Calculated properties

Q: What does DFT-PBEsol give for the scandium indium nitride Sc5In2N7 [C2/m, monoclinic] (ordered, space group C2/m, 48% unlike pairs)?
A: The energy measured from that of the C2/m ordering with an unlike-pair fraction of 38% is 7.334 meV/atom.